First-principles data

Sb3AsS6 (P21/m), sheet, 2 layers
functional: DFT-LDA
valence band maximum below the vacuum level: 5.32 eV

CaAs2 (calcium arsenide) (P21/m), (010) facet, 9.4 Å film
functional: GGA-PBEsol
WF: 3.98 eV

V2WSi2 (P4/mbm), (100) surface, 9.7 Å film
functional: N12
WF: 4.40 eV

Rh-Au-Ga compound RhAuGa3 (C2/m), (110) facet, 8.7 Å film
functional: r²SCAN
WF: 4.61 eV

Al2S2Se (I41md), neutral sulfur on the selenium site (S_Se), 40-atom cell, from the pure elements
functional: GGA-PBEsol
ΔE_f: -0.31 eV

TeAsCl (P63mc), sheet, 1 layer
functional: r²SCAN+D3(BJ)
orientationally averaged effective hole mass (harmonic average): 0.859 m0

La-Pd-Ni compound La4PdNi (P4/mcc), (101) facet, 4.7 Å film
functional: GGA-PBEsol
surface energy: 0.85 J/m^2

FeCo3N4 (iron cobalt nitride) (P-43m)
functional: r²SCAN
density of electronic states g(E) within roughly 0.4 eV on either side of the Fermi level: 0.660 states/eV per atom